First-principles data

Calculations on Re3S5Se (P3m1) with r2SCAN+D3(BJ) (remark: without LO-TO splitting) yield a highest Γ-point phonon frequency of 395 cm⁻¹.

With PBEsol, we obtain for Ge2Si3Sn (#119) a Voigt–Reuss–Hill shear modulus of 45.69 GPa, an isotropic Young's modulus in the Voigt–Reuss–Hill (VRH) scheme of 113.6 GPa, a second-order elastic constant C11 of 139.1 GPa, a second-order elastic constant C12 of 32.91 GPa, a second-order elastic constant C13 of 50.26 GPa and a second-order elastic constant C33 of 119.3 GPa.

With optB88-vdW, we obtain for zinc titanium nitride (#122) a theoretical Eg (direct) of 2.545 eV.

With r2SCAN, we obtain for CuPdAu7 (P312) a cell volume per atom of 16.6 Å3/atom.

Calculations on Al2GaP3 (#146) with OFR2 yield a cell volume per atom of 20.2 Å3/atom.

With r2SCAN, we obtain for MnNiPdSe6 (#149) (remark: not the ground state) a N(E) within ~0.2 eV of EF of 0.325 states/eV per atom, a spin polarisation in the vicinity of the Fermi level of 22.50 % and a largest local spin magnetic moment μ_spin of 3.291 μ_B.

Calculations on AlIn2MgSr2 (#8) (under uniaxial strain of +2.25% in the [010] direction) with PBEsol+D3(BJ) yield a N(E) within ~0.2 eV of EF of 0.439 states/eV per atom.

With LDA+U, we obtain for Na3VO4 (P-43m) a cell volume per atom of 14.1 Å3/atom.

Calculations on HfS8Ti2Zr (#156) with rVV10 (remark: without LO-TO splitting) yield a highest Γ-point phonon frequency of 354 cm⁻¹.

With r2SCAN+D3(BJ)-ATM, we obtain for InO6SnSrY (#146) a lowest zone-center optical phonon frequency (negative if imaginary) of 109.6 cm⁻¹, a relative permittivity εr (electronic contribution, averaged over directions) of 3.914, a polarization-averaged long-wavelength refractive index of 1.978 and an optical birefringence (extraordinary minus ordinary) of -0.061.

With GFN1-xTB (tight binding), we obtain for WTiS2Se2 (P-6m2) (remark: without LO-TO splitting) a highest Γ-point phonon frequency of 435 cm⁻¹.

Calculations on B2Fe3Mn (#42) with HISS yield a N(E) within ~0.4 eV of EF of 0.273 states/eV per atom, a spin polarisation in the vicinity of the Fermi level of -19.80 % and a largest local spin magnetic moment μ_spin of 3.658 μ_B.

Calculations on AlIn2N3 (#156) with AM05 yield a theoretical Eg (direct) of 0.375 eV.

Calculations on GePbSe2Sn2Te2 (#6) with r2SCAN+rVV10 yield a cell volume per atom of 29.3 Å3/atom.

With rev-vdW-DF2, we obtain for Zr3S2Se2Te2 (C2/m) a N(E) within ~0.4 eV of EF of 0.234 states/eV per atom.

With MACE-MPA-0 (machine-learned potential), we obtain for cobalt monoboride (#62) (remark: without LO-TO splitting) a highest Γ-point phonon frequency of 658 cm⁻¹.

Calculations on LaMgNi2Sb2 (#164) (using the MgLaNi2As2 cell parameters) with PBEsol yield a N(E) within ~0.2 eV of EF of 0.465 states/eV per atom.

With revTPSS, we obtain for Al4B2N5P (#156) a theoretical energy gap of 0.00 eV.

With PET-OMat-S (machine-learned potential), we obtain for Mo2NiSi2 (P4/mbm) a Voigt–Reuss–Hill shear modulus of 95.83 GPa, an isotropic Young's modulus in the Voigt–Reuss–Hill (VRH) scheme of 250.2 GPa, a second-order elastic constant C11 of 293.8 GPa, a second-order elastic constant C12 of 160.0 GPa, a second-order elastic constant C13 of 170.0 GPa and a second-order elastic constant C33 of 348.0 GPa.

Calculations on Bi2Mg4RbSb (#123) with PBEsol yield a formation enthalpy of -0.40 eV per atom.

Calculations on AsCaCdCl (#166) with r2SCAN+D3(BJ) yield a formation enthalpy of -1.50 eV per atom.

With r2SCAN, we obtain for Li2Sn3Ti6Zn (#12) a longitudinal sound velocity vl (polycrystalline) of 5.381 km/s, a speed of sound (shear waves, polycrystal) of 3.018 km/s and a Debye temperature (elastic) of 386.8 K.

Calculations on AlIn3Te4 (Pm-3m) with LDA (remark: without LO-TO splitting) yield a highest Γ-point phonon frequency of 136 cm⁻¹.

With MACE-MPA-0 (machine-learned potential), we obtain for Ag4CeLaY6 (#139) a formation enthalpy of -0.20 eV per atom.

With r2SCAN+rVV10, we obtain for GeSe4Sn3 (#6) (under uniaxial strain of -2.25% in the [010] direction, other dimensions fixed) a mean nearest-neighbour distance of 2.671 Å, a shortest Se nearest-neighbour distance of 2.549 Å and a longest center-to-vertex distance in the Se coordination polyhedron of 2.799 Å.

Calculations on Mg2Si (Fm-3m) (+2% uniaxial strain along [111], other dimensions held) with HSE06 yield a theoretical energy gap of 0.53 eV. As measured, unstrained Mg2Si (cubic, Fm-3m) has a band gap of 0.77 eV.

With HSE06, we obtain for S5SeSr6 (#12) a theoretical Eg (direct) of 3.754 eV.

With PET-OMat-S (machine-learned potential), we obtain for AsIn2P (#160) ((0001) biaxial strain, ε = +2%) an E_strained − E_unstrained of 7.613 meV atom⁻¹ and a direction-averaged in-plane stress σip (positive for tension) of 2.129 GPa.

With r2SCAN, we obtain for LiNaRaSe4Sn (#82) (under uniaxial strain of +1.2% in the [001] direction) a static dielectric constant of 9.6.

Calculations on C4Ca3Mn (#12) with PBEsol yield a formation enthalpy of 0.03 eV per atom.

Calculations on diiron carbide (#140) with PBEsol+DMFT yield a largest lasting magnetic moment of any d shell in the paramagnetic regime of 0.952 μ_B, a largest instantaneous d-shell magnetic moment of 1.995 μ_B and a quasiparticle mass renormalization of 2.401.

Calculations on nickel nitride (#187) with LDA yield a magnetic moment of 0.12 μB/atom.